With r2SCAN meta-GGA, we obtain for ordered Ta₀.₅Nb₀.₅RuCo in Imm2 a density of states within about 0.2 eV of the Fermi level of 1.304 states/eV per atom.
With DFT (PBEsol), we obtain for ordered Hf₀.₇₅Ti₀.₂₅O₂ in Amm2 a volume of 10.5 Å³ per atom.
With DFT-LDA, we obtain for Li7TaSe6 in R3 (remark: doubtful) an electron effective mass of 0.53 electron masses.
With SCAN, we obtain for the barium niobium titanium oxide Ba₂NbTiO₆ in P4/mmm a density of states within about 0.2 eV of the Fermi level of 0.204 states/eV per atom.
With PET-OMat-S (machine-learned potential), we obtain for CuAgAs₂Se₂ in Pmn2₁ a shear modulus (Hill average) of 14.17 GPa and a Young's modulus (Hill average) of 38.92 GPa.
Calculations on ordered In₀.₂₅Ga₀.₂₅Al₀.₅N in Pmm2 with DFT (PBE) yield a theoretical band gap of 1.20 eV.
With r2SCAN meta-GGA, we obtain for the cobalt nickel silicide CoNi₂Si₆ in Immm (under uniaxial strain of +2% in the [010] direction) a density of states within about 0.2 eV of the Fermi level of 0.126 states/eV per atom, an energy relative to the unstrained cell of 1.853 meV/atom and a uniaxial stress, positive in tension of 2.598 GPa.
With DFT (PBE), we obtain for TaZrSiGe in Pmmm (at p = 8 GPa) a longest distance from Si to its first shell of neighbours of 2.670 Å and a change in volume of -5.200 %.
With DFT (PBEsol), we obtain for L12-ordered PtFe₃ a magnetic moment of 2.09 μB per atom. In experiments on it, the saturation moment per atom is 2.2 μB (Cu3Au (L1_2) type, ordered, extrapolated to 0 K, magnetization).
With DFT (PBEsol), we obtain for Pb2RuTaO6 in P4/mmm (+1% uniaxial strain along [001]) a lattice constant a of 3.994 Å, a lattice constant c of 8.037 Å, a density of 10.26 g/cm³, a mean distance to the nearest neighbour of 2.125 Å, a shortest distance from O to its first shell of neighbours of 1.979 Å and a longest distance from O to its first shell of neighbours of 2.039 Å.
Calculations on Sr4Fe6WO16 in Fmm2 with PBE+U yield a volume of 18.9 Å³ per atom.
Calculations on PtP2SnSe6 in C2 with rev-vdW-DF2 yield a hole mass (harmonic mean over directions) of 1.970 m_e.
With PET-OMat-S (machine-learned potential), we obtain for ordered Rb₀.₅Li₀.₅Se in P6₃/mmc a formation energy of -0.72 eV per atom.
With DFT (PBE), we obtain for Co4Pd in Cmcm (-3% uniaxial strain along [100]) a lattice constant a of 12.73 Å, a lattice constant b of 4.464 Å, a lattice constant c of 4.141 Å, a density of 9.654 g/cm³, a mean distance to the nearest neighbour of 2.412 Å and a shortest distance from Co to its first shell of neighbours of 2.374 Å.
Calculations on TaNbBi2 in Imm2 with PET-MAD-S 1.6 (machine-learned potential) yield a formation energy of 0.35 eV per atom.
Calculations on the scandium gallium aluminum nitride ScGa₃Al₂N₆ in P3m1 (at p = 4 GPa) with GLLB-SC yield a theoretical band gap of 4.25 eV.